Formula & Space group & Case & Functional & Result \\
\hline
HfTi3Cu2 & P4mm & neutral Ti vacancy (12-fold site), 24-atom cell & HSE06 & density of states within about 0.4 eV of the Fermi level 0.616 states/eV per atom \\
Ag2B2TeSe3 & P1 & - & r2SCAN & formation energy -0.05 eV/atom \\
Ca3Sc2HfAs6 & C2/m & neutral As vacancy (site 2 of 2), 36-atom cell & r2SCAN & density of states within about 0.4 eV of the Fermi level 0.285 states/eV per atom \\
intermetallic Hf$_{2}$MoPt & Fm-3m & $\mathrm{Zr_{Hf}}$, 12.5% Zr doping & revTPSS & density of states within about 0.4 eV of the Fermi level 0.433 states/eV per atom \\
BaVNiAs$_{2}$ (barium vanadium nickel arsenide) & I-4m2 & $\mathrm{Co_{Ni}}$, 1-in-5 replacement & PBEsol+DMFT & largest lasting moment of a d shell in the paramagnet 1.040 μB; largest instantaneous moment of a d shell 2.143 μB \\
intermetallic Sc$_{4}$Ir$_{3}$ & R-3m & - & r2SCAN & formation energy -1.01 eV/atom \\
A15 Cr3Rh & Pm-3n & - & r2SCAN & density of states within about 0.4 eV of the Fermi level 1.390 states/eV per atom \\
intermetallic Ti$_{4}$Mo$_{3}$ & R-3m & - & HSEsol & computed band gap 0.00 eV \\
Sn2Si6C2Ge5P & Cm & far pair & PBEsol & density of states within about 0.4 eV of the Fermi level 0.165 states/eV per atom; interaction energy of the pair (negative for attraction) 0.248 eV \\
intermetallic OsAl(110) surface & Pm-3m & d$_{slab}$ = 8.5 Å & LDA & surface energy 2.77 J/m2 \\
Hf$_{2}$S$_{2}$SeTe & Pm & - & r2SCAN+D3(BJ) & volume 25.2 Å³/atom \\
intermetallic NbW$_{5}$Mo$_{2}$ & C2/m & neutral $\mathrm{V_{Mo}}$, 24-atom host supercell & HSE06 & density of states within about 0.4 eV of the Fermi level 0.451 states/eV per atom \\